Calculated properties

Formula & Space group & Method & Result \\
\hline
Ni$_{7}$Ta & P-6m2 & MACE-MPA-0 (machine-learned potential) & elastic constant C44 64.17 GPa; Poisson's ratio (Hill average) 0.338; longitudinal speed of sound in a polycrystal 5.371 km/s; transverse speed of sound in a polycrystal 2.657 km/s; elastic Debye temperature 391.4 K \\
Cs$_{3}$FH$_{2}$ & I4/mmm & evGW0@r²SCAN & reflectance at 589 nm 5.080 %; refractive index at 589 nm 1.582; extinction coefficient at 589 nm 0.000; refractive index at 193 nm 1.837; extinction coefficient at 193 nm 0.261 \\
Co$_{2}$Mn$_{2}$O$_{8}$Sr & R-3 & PBE+U & lattice constant a 5.035 Å; lattice constant c 21.70 Å \\
KZn₂I₅ & C2, #5 & SCAN & hole mass (harmonic mean over directions) 0.985 m_e \\